PBEsol on HSE06 geometries run on hexagonal boron nitride, C_{N}-B_{N} pair, at the measured lattice, charge 0, spin 1/2, about C1 symmetry, nucleus: B with 2 N at 1.42 Å and 1 B at 1.60 Å, 1.6 Å from the atom with the most spin finished: ¹¹B Fermi contact term A_iso = 5.66 MHz, axial part b of the boron-11 hyperfine tensor (where A∥ = a + 2b) = 5.39 MHz, nuclear quadrupole coupling constant of ¹¹B = 4.05 MHz, Voronoi spin population of the atom = 0.061 electrons